Calculations on CaNi₂O₄ (P2/c, monoclinic) (absolute temperature 300 K) with r²SCAN+U yield a median mean free path of heat carriers of 41 nm, a κ-weighted median phonon speed of 4.1 km/s and a median phonon lifetime (heat-carrying modes) of 8.5 ps. With r²SCAN+rVV10, we obtain for CrSbS4 (C2/m) (at 600 K) a median mean free path of heat carriers of 45 nm, a κ-weighted median phonon speed of 3.3 km/s and a median phonon lifetime (heat-carrying modes) of 10 ps. With DFT-r2SCAN, we obtain for GdNiBi (F4̄3m, cubic) (absolute temperature 600 K) a median mean free path of heat carriers of 12 nm, a κ-weighted median phonon speed of 2.0 km/s and a median phonon lifetime (heat-carrying modes) of 5.8 ps. With DFT-r2SCAN, we obtain for Nd2O3 (Ia-3) (at 300 K) a median mean free path of heat carriers of 150 nm, a κ-weighted median phonon speed of 2.7 km/s and a median phonon lifetime (heat-carrying modes) of 47 ps. With r²SCAN+U, we obtain for olivine MgFeSiO₄ (absolute temperature 300 K) a median mean free path of heat carriers of 36 nm, a κ-weighted median phonon speed of 3.9 km/s and a median phonon lifetime (heat-carrying modes) of 8.1 ps. With DFT-r2SCAN, we obtain for HfZr2Pt4Sb4 (I-42m) (at 600 K) a median mean free path of heat carriers of 49 nm, a κ-weighted median phonon speed of 2.1 km/s and a median phonon lifetime (heat-carrying modes) of 17 ps. With r²SCAN+rVV10, we obtain for AuGaSe₂ (Cc, monoclinic) (absolute temperature 300 K) a median mean free path of heat carriers of 30 nm, a κ-weighted median phonon speed of 1.4 km/s and a median phonon lifetime (heat-carrying modes) of 22 ps. Calculations on Y₂BiIrO₈ (Cmmm, orthorhombic) (absolute temperature 300 K) with DFT-r2SCAN yield a median mean free path of heat carriers of 52 nm, a κ-weighted median phonon speed of 3.2 km/s and a median phonon lifetime (heat-carrying modes) of 15 ps. With DFT-r2SCAN, we obtain for Ba₂PrSbO₆ (R3̄, rhombohedral) (absolute temperature 300 K) a median mean free path of heat carriers of 1.6 nm, a κ-weighted median phonon speed of 1.9 km/s and a median phonon lifetime (heat-carrying modes) of 0.88 ps. Calculations on HgAs₂O₆ (P3̄1m, trigonal) (absolute temperature 600 K) with DFT-r2SCAN yield a median mean free path of heat carriers of 4.9 nm, a κ-weighted median phonon speed of 2.8 km/s and a median phonon lifetime (heat-carrying modes) of 1.3 ps. With DFT-r2SCAN, we obtain for Mg₆ZrO₈ (Fm3̄m, cubic) (absolute temperature 300 K) a median mean free path of heat carriers of 51 nm, a κ-weighted median phonon speed of 5.0 km/s and a median phonon lifetime (heat-carrying modes) of 7.9 ps. Calculations on Lu₃ScO₆ (R3̄, rhombohedral) (absolute temperature 600 K) with DFT-r2SCAN yield a median mean free path of heat carriers of 59 nm, a κ-weighted median phonon speed of 2.9 km/s and a median phonon lifetime (heat-carrying modes) of 19 ps.